First-principles data

crystal; system; method; remark; shortest In–O bond length [Å]; length of the longest indium–oxygen bond [Å]; bond length between surface In and adsorbate F [Å]
(111)-oriented bixbyite In2O3 with a bare surface; "surface In atom (bonded to 4 O, and to F of the adsorbate; 1.0 Å below the adsorbate-free surface's top heavy atom) beside reacted F2 (split into 2 × F (on In)), coverage = 0.56/nm2"; r2SCAN+rVV10; other products may be lower; 2.09; 2.13; 2.20